## a-SiO2 with an OH site density of 4.1 sites/nm², reaction Mo(CO)6 → Mo(CO)5* + CO at a full inhibitor layer of butyltrihydroxysilane (bound by Si(nBu)(OH)3 + H* → SiC4H11O2* + H2O; 2.8 per nm²), less one molecule per cell,, 1.45 nm² cell, gas at 10 Pa
transition-state theory on rev-vdW-DF2//r2SCAN+rVV10 results
remark: not checked against measurements; an unconfirmed saddle; one patch of a glass that a learned potential made; the slab has a lower form; with estimated vibrations
log k (base 10, k in s⁻¹) for the surface reaction from the adsorbed state at 250 °C: -1.1

## clean W(110) surface, reaction Ru(PhEt)(Et-chd) → Ru(PhEt)* + Et-chd* (Ru(PhEt)(Et-chd) = (1-ethyl-1,4-cyclohexadiene)(ethylbenzene)ruthenium), 1.13 nm² cell, gas at 10 Pa
transition-state theory on optB88-vdW//r2SCAN+rVV10 results
remark: r2SCAN+rVV10 missed its lab check on sticking probabilities; crowded by its periodic images; from a constrained structure, not a true saddle; the adsorbed molecule has a nearly broken bond; with estimated vibrations
log k (base 10, k in s⁻¹) for the surface reaction from the adsorbed state at 250 °C: 8.5

## clean Mo(110) surface, reaction [C4H9S]* + SiH3(NiPr2) → NiPr2* + [C4H9S]SiH3 (SiH3(NiPr2) = (diisopropylamino)silane) at a full inhibitor layer of butanethiol (bound by BuSH → C4H9S* + ½ H2; 5.9 per nm²), 1.54 nm² cell, gas at 10 Pa
transition-state theory on rev-vdW-DF2//r2SCAN+rVV10 results
remark: not checked against measurements; from a constrained structure, not a true saddle; with estimated vibrations
log k (base 10, k in s⁻¹) for the surface reaction from the adsorbed state at 250 °C: -59.9

## amorphous HfO2 with 6.7 OH per nm², reaction O-H* + Hf(MeCp)2Me(OMe) → O-Hf(MeCp)2(OMe)* + CH4 (Hf(MeCp)2Me(OMe) = methoxo(methyl)bis(methylcyclopentadienyl)hafnium) at a full inhibitor layer of trimethoxy(propyl)silane (bound by Si(nPr)(OMe)3 + H* → SiC5H13O2* + CH4O; 2.5 per nm²), less one molecule per cell,, 1.19 nm² cell, gas at 10 Pa
transition-state theory on ωB97M-V//r2SCAN+rVV10 results
remark: not checked against measurements; a spectator ligand has slipped on or left its metal; one patch of a glass that a learned potential made; with estimated vibrations
log k (base 10, k in s⁻¹) for the surface reaction from the adsorbed state at 250 °C: -10.2

## a-Al2O3 with an OH site density of 7.2 sites/nm², reaction MoCl5 → MoCl4* + Cl* at a full inhibitor layer of methanesulfonic acid (bound by MeSO3H + OH* → CH3SO3* + H2O; 3.6 per nm²), less one molecule per cell,, 1.11 nm² cell, gas at 10 Pa
transition-state theory on HSE06-D3(BJ)//r2SCAN+rVV10 results
remark: not checked against measurements; an unconfirmed saddle; one patch of a glass that a learned potential made; the slab has a lower form; with estimated vibrations
log k (base 10, k in s⁻¹) for the surface reaction from the adsorbed state at 400 °C: 7.9

## a-Si3N4 with an areal density of 4.3 per nm² for NH2 and 4.3 per nm² for NH, reaction N-H* + Ta(NtBu)(NMe2)3 → N-Ta(NHtBu)(NMe2)3* (Ta(NtBu)(NMe2)3 = (tert-butylimido)tris(dimethylamido)tantalum), 1.16 nm² cell, gas at 10 Pa
transition-state theory on optB88-vdW//r2SCAN+rVV10 results
remark: r2SCAN+rVV10 missed its lab check on sticking probabilities; crowded by its periodic images; its edge-sharing tetrahedra may be unusually reactive; one patch of a glass that a learned potential made; the slab has a lower form; with estimated vibrations
log k (base 10, k in s⁻¹) for the surface reaction from the adsorbed state at 250 °C: 5.5

## bare Ru(0001), reaction Ru(EtCp)2 → C14H17Ru* + H* (by C-H scission; Ru(EtCp)2 = bis(ethylcyclopentadienyl)ruthenium) at a full inhibitor layer of butylphosphonic acid (bound by BuPO3H2 → PC4H10O3* + ½ H2; 5.7 per nm²), 1.57 nm² cell, gas at 10 Pa
transition-state theory on rev-vdW-DF2//r2SCAN+rVV10 results
remark: not checked against measurements; a structure isn't fully relaxed; a surface atom is drawn up, over an unknown barrier; from a constrained structure, not a true saddle; the reference layer relaxed to a lower form; with estimated vibrations
log k (base 10, k in s⁻¹) for the surface reaction from the adsorbed state at 250 °C: -64.8

## a-TiO2 with an OH site density of 4.1 sites/nm², reaction [C2H3O2]* + MoCl5 → Cl* + [C2H3O2]MoCl4* at a full inhibitor layer of acetic acid (bound by AcOH + OH* → C2H3O2* + H2O; 4.1 per nm²), less one molecule per cell,, 1.46 nm² cell, gas at 10 Pa
transition-state theory on HSE06-D3(BJ)//r2SCAN+rVV10 results
remark: not checked against measurements; an unconfirmed saddle; one patch of a glass that a learned potential made; other bonds change too; with estimated vibrations
log k (base 10, k in s⁻¹) for the surface reaction from the adsorbed state at 400 °C: 3.4